Simulation summary

optB88-vdW run on ordered Ba0.5Ca0.5HfO3 in P4mm, #99, P4mm chemical order, 33% hetero-pairs (remark: doubtful: it includes the strain energy of another functional's geometry) finished: ΔH_f = -3.66 eV per atom
PBE run on KNaPt4Se3S3 in Cm finished: volume = 24.2 Å³ per atom
r2SCAN run on ordered InSe0.5S0.5 in Pmn21, #31, (001) in-plane biaxial strain of +1.6% finished: average electron effective mass = 0.42 m₀
PBE0@PBE run on Zn2HfSiO6 in R3, #146 finished: theoretical band gap = 5.80 eV
PBEsol run on Ga3PSb2 in Imm2, #44, with the lattice vectors of Ga3PAs2 finished: VRH shear modulus G = 38.23 GPa, aggregate Young's modulus Y (VRH) = 103.4 GPa
r²SCAN0 run on SrHfO3 in Pm-3m, on the lattice of SrTiO3 finished: theoretical band gap = 6.70 eV; vs observed: unstrained SrHfO3 (cubic perovskite, Pm-3m): band gap 6.1 eV
PBEsol run on Nb2W3 in Fmmm, #69 finished: density of states within about 0.2 eV of the Fermi energy = 0.513 states/eV per atom
PBE+D3(BJ) run on InGa3Se2S2 in P3m1, at 4 GPa finished: theoretical band gap = 1.02 eV
SevenNet-0 (machine-learned potential) run on TaMnNiAl in F-43m (remark: without LO-TO splitting) finished: maximum zone-center phonon frequency (no LO-TO splitting) = 270 cm⁻¹
BLYP run on W2MoS3Se3, two-dimensional (2D) nanosheet, +3.6% in-plane uniaxial strain perpendicular to the shortest lattice vector, other dimensions fixed (remark: doubtful) finished: conduction band minimum below the vacuum level = 3.82 eV
PBE0@PBE run on ordered HfGe0.5Si0.5O4 in I-4, #82 finished: theoretical band gap = 7.32 eV
PBEsol run on LaIr3 in R-3m, #166, (0001) in-plane biaxial strain of +0.8% finished: volume = 18.3 Å³ per atom
PBE run on Fe2CoNi in P4/mmm, #123, -2.25% equibiaxial strain in (001), other strain components zero finished: density of states within about 0.2 eV of the Fermi energy = 1.203 states/eV per atom, mean Fermi speed = 2.343 10⁵ m/s, spin polarisation of the electronic states near the Fermi level = -76.43 %, maximum local spin moment = 2.687 μB, half-trace of the in-plane stress tensor (compression negative) = -9.883 GPa
r2SCAN run on Rb2NaAgTi2O6 in C2, #5, under +6.75% shear between [001] and [010] finished: average electron effective mass = 1.03 m₀
GW (G0W0@PBE) run on ordered Ge0.25Si0.75 in R3m, #160, 4 GPa finished: theoretical band gap = 0.97 eV
AM05 run on lanthanum vanadium trioxide in R-3c, #167, under +1.5% shear between [11-20] and [1-100] finished: density of states within about 0.2 eV of the Fermi energy = 0.570 states/eV per atom, spin polarisation of the electronic states near the Fermi level = 89.91 %, maximum local spin moment = 1.659 μB; vs observed: unstrained LaVO3 (distorted perovskite): ordered moment 1.3 μB (for V, 4.2 K, neutron diffraction)